{"compound": "amorphous InGaZnO4 of low density (5.53 g/cm³)", "system": "In atom (neighbours O at 2.04, 2.06, 2.18, 2.29 and 2.56 Å; nearest metal Zn at 3.03 Å; 2.84 Å from the defect) at an O vacancy holding one H (charge 0; as H on metal; the missing O was bonded to 3 In and 1 Ga; nearest metals Ga at 1.9 Å, In at 2.3 Å, In at 2.5 Å, In at 2.8 Å and In at 2.9 Å)", "method": "LAK on r2SCAN geometries", "remark": "not checked against measurements; a learned potential made the glass; the isotropic part lacks core polarization; this form is never the stable one in HSE06", "isotropic ¹¹⁵In hyperfine coupling [MHz]": -10.3, "principal ¹¹⁵In hyperfine value (smallest in size) [MHz]": 6.9, "principal ¹¹⁵In hyperfine value (middle in size) [MHz]": -17.2, "principal ¹¹⁵In hyperfine value (largest in size) [MHz]": -20.5}